DFT results

DD-r2SCAN gives a F-for-O substitution adjacent to H at an interstitial site in monoclinic HfO2 (space group #14) (O site with Hf coordination number 4 and average bond distance 2.20 Å, supercell moment 1 μB for charge -1, 0 μB for charge -2, metastable atomic arrangement for charge -1) (remark: it has rearranged away from the named sites; one charge is never the lowest (negative U); the host also self-traps holes; such values missed their lab check) a vertical transition energy for radiative hole capture, initial charge state -2 of 4.78 eV.
DD-r2SCAN predicts that Ir at an interstitial site in beta-Si3N4 (net spin moment: 1 μB for charge 0, 0 μB for charge -1) (remark: such values missed their lab check) has an Eem^vert (e⁻ capture, initial q = 0) of 1.51 eV, a vertical photoionisation energy for electron release from charge state -1 of 4.58 eV, a vertical transition energy for radiative hole capture, initial charge state -1 of 2.37 eV and a vertical hole photoionization energy of the defect in charge state 0 of 5.45 eV.